Computed values

t-ZrO2, Mn replacing Zr (MnZr) | HSE06 | nearest-neighbour Mn–O distance, charge state +3: 1.59 Å | off-center displacement of Mn (charge state +3): 0.00 Å | nearest-neighbour Mn–O distance, charge state +2: 1.67 Å | off-center displacement of Mn (charge state +2): 0.52 Å | nearest-neighbour Mn–O distance, charge state +1: 1.70 Å | off-center displacement of Mn (charge state +1): 0.00 Å